zinc-blende SiC, substitutional As on the Si site; HSE06; distance from the As atom to its nearest neighbour, C (charge +1): 1.92 Å; displacement of the As atom from the lattice site (charge +1): 0.00 Å